First-principles data

| compound | symmetry | case | functional | remark | result |
|---|---|---|---|---|---|
| Si dangling bond (backed by three O) with added CH3 near the interface of SiO2 on Si(001) | - | at a depth of 3.1 Å in amorphous SiO<sub>2</sub> from interface 1 | r2SCAN | one site in one model; the site was built around H, so may be tight; a lower structure may be missing; not checked against measurements | passivation reaction energy (negative if exothermic) exchanging atoms with graphite and H2 molecules (Fermi level at mid-gap of Si) -3.07 eV; passivation reaction energy (negative if exothermic) from CH4, releasing 1/2 H2 (Fermi level at mid-gap of Si) -1.83 eV |
| lanthanum tritelluride | Cmcm | relaxed using the r2SCAN functional, a the shortest axis and b the longest | r2SCAN+SOC + Boltzmann transport with a constant relaxation time | the same calculation in r2SCAN missed its lab check on Hall coefficients for a constant mean free path; without dispersion, so weakly bound layers or chains may lie too far apart; may not be converged; so anisotropic that a polycrystal's value can lie far from the mean; numerically unsure, as it hardly conducts in one direction | ordinary weak-field Hall coefficient at 295 K (negative if electron-like) (field along a) -16.5 ×10⁻¹⁰ m³/C; ordinary weak-field Hall coefficient at 295 K (negative if electron-like) (field along b) 0.448 ×10⁻¹⁰ m³/C; ordinary weak-field Hall coefficient at 295 K (negative if electron-like) (field along c) -16.2 ×10⁻¹⁰ m³/C; ordinary weak-field Hall coefficient at 295 K (negative if electron-like) (averaged over directions) -10.7 ×10⁻¹⁰ m³/C |
| α-aluminum(III) oxide | R-3c | substitutional Ir impurity at the Al site, total magnetization (μB): 3 for q = +3, 2 for q = +2 | r2SCAN | one charge would lose its carrier to a band | mass-weighted displacement ΔQ between the charge states (+3/+2) 0.91 amu^½ Å; largest displacement of an atom between the charge states (+3/+2) 0.08 Å |
| gas-phase dissociative electron attachment e⁻ + MoMeCl5 → MoMeCl4 + Cl⁻ | - | - | r2SCAN-D4//ωB97X-D3(BJ) | not checked against measurements | thermochemical threshold energy at 0 K -2.01 eV |
| amorphous Ta2O5 with 4.7 OH per nm² | - | reaction O-H* + MoO2Cl2 → O-MoO2Cl* + HCl at a full inhibitor layer of (dimethylamino)trimethylsilane (bound by SiMe3(NMe2) + H* → SiC3H9* + C2H7N; 3.9 per nm²), 1.27 nm² cell | ωB97M-V//r2SCAN+rVV10 | not checked against measurements; one patch of a glass that a learned potential made; the slab has a lower form | reaction energy (from the separated reactants to the separated products) 0.92 eV |
| O vacancy near the interface of monoclinic HfO<sub>2</sub>(001) on amorphous SiO<sub>2</sub> | - | at a depth of 6.2 Å in amorphous SiO<sub>2</sub> from interface 2, 2-fold coordinated by Si | HISS | one site in one model; a metastable level in HSE06; includes a wider rearrangement of the stack; the same calculation in HSE06 missed its lab check | transition level above valence band of monoclinic HfO2 (+1/0) 2.82 eV |
| hexagonal La2O3 | P-3m1 | H on O's site, on the 1a site with 6 La + 6 O neighbours at a mean 2.94 Å | DD-RSH-CAM | - | distance from the H atom to its nearest neighbour, La (charge +1) 2.83 Å; displacement of the H atom from the lattice site (charge +1) 0.00 Å; distance from the H atom to its nearest neighbour, La (charge 0) 2.81 Å; displacement of the H atom from the lattice site (charge 0) 0.00 Å |
| clean amorphous InGaZnO<sub>4</sub> | - | surface In atom (bonded to 4 O; 4.2 Å below the adsorbate-free surface's top heavy atom) beside reacted F2 (split into F (on Ga and Zn) and F (on Zn)), adsorbate coverage of 0.86 per nm² | HSE06 ΔSCF on r2SCAN+rVV10 geometries | its lab check passed, but had no case like this; one small patch, and a learned potential made the glass; its calibration, in a metal, may not carry over; other products may be lower | core-level In 3d5/2 binding energy (from the vacuum level of the adsorbate-free surface, calibrated to one measured line) 450.80 eV |
| Al(N(CH<sub>3</sub>)<sub>3</sub>)(ads) → Al(ads) + N(CH<sub>3</sub>)<sub>3</sub>(ads) on Cu(111) | - | - | harmonic transition-state theory on RPBE//rev-vdW-DF2 | - | log10 of the forward rate constant in s⁻¹ (200 °C) 4.6; log10 of the forward rate constant in s⁻¹ (300 °C) 6.2; log10 of the forward rate constant in s⁻¹ (400 °C) 7.3; log10 of the backward rate constant in s⁻¹ (300 °C, per site at unit coverages) 13.1 |
| lanthanum substituted on the zirconium site at the 180° domain wall on (010) in ferroelectric Pca2_1 ZrO<sub>2</sub> | - | defect of charge -1 at (0, 0, 0) in paraelectric parent coordinates, one per 54 Å² of wall, tetragonal pattern unreversed, polar layers unshifted | r2SCAN+rVV10 | - | shortest bond of La (at its best place at the wall) 2.30 Å; Bader charge of La (at its best place at the wall) 2.14 e; shortest bond of La (in its preferred domain) 2.24 Å; Bader charge of La (in its preferred domain) 2.14 e |
| bare Pt(111) slab | - | one impact of a neutral 4 eV Xe atom, target at 0 K, bombarded at 45° to the normal, line of incidence 1.30 and 0.93 Å from two Pt atoms in the top surface plane, depth zero at the highest host atom, negative on the vacuum side | r2SCAN molecular dynamics | one trajectory, not a mean | kinetic energy of the slab (at 1.3 fs) 0.00 eV; kinetic energy of the slab (at 27.2 fs) 0.00 eV; kinetic energy of the slab (at 53.7 fs) 0.00 eV; kinetic energy of the slab (at 80.1 fs) 0.00 eV; kinetic energy of the slab (at 107.1 fs) 0.01 eV; kinetic energy of the slab (at 136.2 fs) 0.10 eV |
| Σ5 (310)[001] symmetric tilt grain boundary in θ-CuAl2 | - | - | r2SCAN | may include another fault beside the boundary | shortest Al-Al distance 2.64 Å; shortest Al-Cu distance 2.38 Å; shortest Cu-Cu distance 2.35 Å |
| hydroxyl-terminated monoclinic HfO<sub>2</sub>(-111) with 2.3 terminal and 2.3 bridged OH per nm² | - | band of the rock of CH3 bonded to C (mixed with the C-C stretch of CH3 bonded to C; the lower in wavenumber of 2 such; one mode per cell) at the reacting site after the step OH* + EtSH → SEt* + H2O, slab model with a cell area of 1.3 nm² | rev-vdW-DF2 | such values missed their lab check in r2SCAN+rVV10; the product may have lower forms | harmonic wavenumber 958 cm-1 |
| β-Si<sub>3</sub>N<sub>4</sub>(0001) functionalized with NH<sub>2</sub> at 6.0/nm² and NH at 6.0/nm² | - | band of the antisymmetric deformation of CH3 bonded to C (mixed with the umbrella of CH3 bonded to O; antisymmetric deformation of CH3 bonded to O; 5 modes per cell) at the reacting site after the step N-H* + Hf(MeCp)2Me(OMe) → N-Hf(MeCp)2(OMe)* + CH4, slab model with a cell area of 1.5 nm² | rev-vdW-DF2 | not checked against measurements; the product may have lower forms | infrared intensity (per cell, field normal to the surface) 9.2 km/mol |
| molybdenum | Im-3m | atomic carbon adsorbed on the (110) surface, unreconstructed vicinal (5 4 -1) surface, steps along [1-11], terrace width 11.5 Å, one C per 8.1 Å of step length, C at a step site, bound to 2 step-edge and 2 terrace Mo atoms | r2SCAN+rVV10 on rescaled PBEsol geometries | not checked against measurements | energy relative to its best terrace site 0.07 eV |
| the reaction SiHF2* → SiHF* + F* on Si-terminated tetragonal WSi2(112) | - | - | rev-vdW-DF2 | not checked against measurements; the surface itself rearranges | reaction energy (each species adsorbed separately) -0.25 eV |
| In-Ga-O in the amorphous phase (In:Ga at. ratio 3:1) | - | Ga atom (neighbours O at 1.81, 1.84 and 1.85 Å; H at 1.58 Å; nearest metal In at 3.01 Å; 1.58 Å from the defect) at an O vacancy holding two H (charge +2; as one H on metal and a hydroxyl; the missing O was bonded to 1 In and 2 Ga; nearest metals Ga at 1.7 Å, Ga at 2.2 Å, In at 2.4 Å, In at 3.2 Å and Ga at 3.4 Å) | r2SCAN | not checked against measurements; a learned potential made the glass; includes a lasting rearrangement of the glass; without the cell's charged background, about 0.2 eV higher per unit of positive charge; with the core hole its sign may differ | initial-state Ga 1s binding-energy shift (relative to its element's mean in the defect-free film) 0.37 eV; initial-state Ga 1s binding-energy shift (relative to the same atom without the defect) 0.36 eV |
| Br⁻ formation via the gas-phase ion-pair process NbBr + e → Br⁻ + Nb⁺ + e | - | - | B2GP-PLYP-D3(BJ)//ωB97X-D3(BJ) | not checked against measurements; an atom's spin-orbit lowering may be too small | thermochemical threshold energy at 0 K 7.44 eV |
| sigma-5 (210)[001] symmetric tilt grain boundary in fcc Rh with O impurity | - | areal solute density 1/0.81 nm⁻² | PBEsol | the same calculation in r2SCAN missed its lab check | segregation energy from an interstitial site in bulk Rh (negative if bound) (most stable site) -1.65 eV |
| monoclinic (P21/c) HfO2 with Y on 3.12% of the cation sites, Sc on 3.12% of the cation sites and compensating vacancies on 1.56% of the O sites | - | stress-free, one quasi-random Hf30YScO63 cell | HSE06 on r2SCAN+rVV10 geometries | not checked against measurements | energy relative to the polar Pca21 phase -64.7 meV per formula unit |
| aqueous cleavage of the Si-O bond of Si(OH)3-OAl(OH)3⁻ (a cluster model of a silicate of Al) by OH⁻ | - | 3 additional explicit water molecules, 1 M etchant, associative mechanism | ωB97M-V/SMD//B3LYP-D4 | this method missed its lab check; continuum solvation is poor at so high a charge; includes the metal's uptake of water; the metal may hold too few waters; forms with a further bridge, which can be much lower, were left out | electronic energy of the product complex relative to the separated reactants -69.0 kJ/mol |
| elemental ruthenium | Fm-3m | substitutional In on the Ru site at the (111) intrinsic stacking fault | RPBE on rescaled r2SCAN geometries (VASP) | not checked against measurements; the reference site may not be converged | segregation energy (on the site nearest the fault plane, negative if bound) 0.731 eV; segregation energy (on the lowest site near the fault, negative if bound) -0.085 eV |
| Si dangling bond with two N and one O back bonds near the Si(001)/Si<sub>4</sub>O<sub>5</sub>N<sub>2</sub> interface | - | 1.9 Å into the amorphous Si4O5N2 from interface 1, total charge 0, reaction: Si-H + H2O → Si-OH + H2 | HSE06 | one path at one site in one model; not checked against measurements | energy of the initial state relative to the neutral passivated site alone and H2O in the gas -0.22 eV; energy of the transition state relative to the neutral passivated site alone and H2O in the gas 1.69 eV; energy of the final state relative to the neutral passivated site alone and H2O in the gas -0.73 eV |
| diamond cubic Si | Fd-3m | interstitial Mo, net spin 1 μB at charge +1 and 0 μB at charge 0 | DD-r2SCAN | from an extrapolated curve; such barriers missed their lab check, and real ones can be far lower | classical capture barrier from the configuration-coordinate curves (hole capture at charge 0) 0.14 eV |
| gas-phase reaction Zr(MeCp)Et3 → Zr(MeCp)HEt2 + C2H4 | - | - | ωB97M-V | not checked against measurements; the saddle lies below the separated products | activation enthalpy at 298 K (one step) 94.8 kJ/mol; Gibbs energy of activation at 298 K and 1 bar (one step) 103 kJ/mol; Gibbs energy of activation at 500 K and 1 bar (one step) 107 kJ/mol; Gibbs energy of activation at 700 K and 1 bar (one step) 110 kJ/mol; activation entropy at 298 K and 1 bar (one step) -28 J/(mol K) |
| the gas-phase dissociation Ge(OH)(acac) → Ge(acac) + OH | - | acac: acetylacetonato | r2SCAN-D4//ωB97X-D3(BJ) | not checked against measurements | bond dissociation energy at 0 K 4.30 eV |
| interstitial H at the coincidence interface of tetragonal MoSi2(110) with β-Si3N4(0001) | - | one solute atom per 0.53 nm², matched at 3:1 surface cells, rotated by 29.9°, Si3N4 strained by 3.1% and 2.8% | r2SCAN | not checked against measurements; an idealized interface, with no sites tried inside the Si3N4 | segregation energy from an interstitial site in bulk MoSi2 (negative if bound) (most stable site) -1.61 eV |
| vacancy-compensated Mn-doped Hf<sub>0.5</sub>Zr<sub>0.5</sub>O<sub>2</sub> in the antipolar Pbca structure, 6.25% Mn on cation sites, 3.12% V_O on O sites | - | cell and ions relaxed to zero stress, single Hf<sub>15</sub>Zr<sub>15</sub>Mn<sub>2</sub>O<sub>62</sub> SQS cell | r2SCAN+rVV10 | - | mean Bader charge of Mn 1.51 e; mean Bader charge of Hf 2.72 e; mean Bader charge of Zr 2.69 e; mean Bader charge of O -1.36 e |
| bare TiN(100) | - | inhibitor layer of butylphosphonic acid (bound by BuPO3H2 → PC4H10O3* + ½ H2), 1.78 nm² cell | optB88-vdW//r2SCAN+rVV10 | r2SCAN+rVV10 missed its lab check on layers' densities and losses; its electronic state is in doubt | reaction energy per added molecule (from 3.9 to 4.5 per nm²) -3.65 eV; reaction energy per added molecule (from 4.5 to 5 per nm²) -3.46 eV; reaction energy per added molecule (from 5 to 5.6 per nm²) -3.49 eV; reaction energy per added molecule (from 5.6 to 6.2 per nm²) 6.95 eV |
| AlH(CH<sub>3</sub>)<sub>2</sub>* → AlH(CH<sub>3</sub>)* + CH<sub>3</sub>* on the Al/Sc-terminated Al<sub>3</sub>Sc(111) surface with 16.4 preadsorbed Al atoms/nm² | - | periodic surface cell of 1.16 square nanometres | r2SCAN+rVV10//rev-vdW-DF2 | the same calculation in rev-vdW-DF2 missed its lab check on clean surfaces' barriers; the surface itself rearranges; counts from the reactant's rearranged layer | energy of the transition state relative to the gas-phase reactant -1.21 eV; energy of the transition state less that on the clean surface, both relative to the gas 0.07 eV |
| an extra Ga atom in amorphous Si3N4 | - | charge +1, Fermi level at mid-gap, mean over cells' lowest sites | HSE06 on r2SCAN geometries | not checked against measurements; a learned potential made the glass; the guest binds to a flaw of the glass in some cells; the glass settled further in some cells | solution energy (against a free Ga atom) -1.72 eV |
| amorphous 1:1:2 indium-gallium-zinc oxide | - | Zn atom (neighbours O at 1.94, 1.97 and 2.09 Å; H at 1.67 Å; nearest metal Zn at 2.63 Å; 1.67 Å from the defect) at an O vacancy holding one H (charge +1; as H on metal; the missing O was bonded to 1 In and 2 Zn; nearest metals Zn at 1.8 Å, Zn at 1.9 Å, In at 2.8 Å, Zn at 2.8 Å and Zn at 3.3 Å) | HSE06 on r2SCAN geometries | such values missed their lab check; a learned potential made the glass | quadrupole coupling C_Q of ⁶⁷Zn 21.1 MHz; field-gradient asymmetry η 0.68 |